| Formula | Space group | Case | Functional | Remark | Result |
|---|---|---|---|---|---|
| In2Ga2SSe3 | P3m1 | Hg substituting for Ga (next to 1 Ga and 3 Se), 1 in 8 | PBE+D3(BJ) | doubtful: the moment doesn't fit the electron count, so bands are partly filled on this k-mesh | net spin magnetic moment per cell 0.556 μB; largest single-site spin moment (m_max) 0.038 μB |
| delafossite YCuO₂ | R3̄m | Pb_Cu center, 1 in 7 | LAK | - | net spin magnetic moment per cell 1 μB; largest single-site spin moment (m_max) 0.436 μB |
| indium fluoride (InF₃) | R3̄c | Pb_In center, 1 in 8 | rVV10 | - | net spin magnetic moment per cell 1 μB; largest single-site spin moment (m_max) 0.305 μB |
| pyrochlore indium germanate | - | Pb_In center, 1 in 8 | DFT (PBEsol) | doubtful | net spin magnetic moment per cell 0.104 μB; largest single-site spin moment (m_max) 0.027 μB |
| strontium titanate (SrTiO₃) | P4/mmm | N_O center (site 2 of 2), under +1% of biaxial strain in the (001) plane, 8.33% N | DFT (PBE) | - | net spin magnetic moment per cell 1 μB; largest single-site spin moment (m_max) 0.376 μB |
| Li2CaGeSO3 | Cm | Sb substituting for Ge, 1 in 4 | PBEsol+D3(BJ) | - | net spin magnetic moment per cell 1 μB; largest single-site spin moment (m_max) 0.173 μB |
| Li₆ZnO₄ | P4₂/nmc | neutral Hᵢ center, 44-atom cell | DFT-LDA | - | net spin magnetic moment per cell 0.926 μB; largest single-site spin moment (m_max) 0.221 μB |
| Ga4TeSe3 | P3m1 | Br substituting for Se (site 1 of 3), under +2.4% of biaxial strain in the (0001) plane, 1 in 12 | r2SCAN+rVV10 | doubtful: the moment doesn't fit the electron count, so bands are partly filled on this k-mesh | net spin magnetic moment per cell 0.556 μB; largest single-site spin moment (m_max) 0.029 μB |
| ordered Ge₀.₇₅Si₀.₂₅ | P1̄ | Mn_Si center, 1 in 8 | DFT (PBEsol) | - | net spin magnetic moment per cell 3 μB; largest single-site spin moment (m_max) 2.971 μB |
| InGaP2 | P3m1 | neutral P vacancy (next to 1 Ga and 3 In), 36-atom cell | DFT-LDA | doubtful | net spin magnetic moment per cell 0.238 μB; largest single-site spin moment (m_max) 0.033 μB |
| t-zirconia | - | Nb_Zr center, under -0.5% of biaxial strain in the (001) plane, 25% Nb | TASK | - | net spin magnetic moment per cell 1 μB; largest single-site spin moment (m_max) 0.800 μB |
| ilmenite-type MgMnO₃ | - | Zn_Mg center, 1 in 8 | PBE+U | - | net spin magnetic moment per cell 0.000 μB; largest single-site spin moment (m_max) 3.049 μB |
| CuAu-ordered GaAlN2 | P-4m2 | neutral N vacancy, 32-atom cell | LAK | - | net spin magnetic moment per cell 1 μB; largest single-site spin moment (m_max) 0.167 μB |
| Hf₂Si₃C₅ | P3m1 | P_C center (site 5 of 5), 1 in 15 | DFT (r2SCAN) | - | net spin magnetic moment per cell 0.997 μB; largest single-site spin moment (m_max) 0.069 μB |
| KLaTi₂O₆ | Pmm2 | P_O center (site 4 of 4), 1 in 24 | DFT (PBEsol) | - | net spin magnetic moment per cell 1 μB; largest single-site spin moment (m_max) 0.290 μB |
| Sn₂GeSSe₅ | - | In_Sn center (next to 2 S and 4 Se) in a sheet, 7.14% In | r2SCAN+rVV10 | doubtful | net spin magnetic moment per cell 1 μB |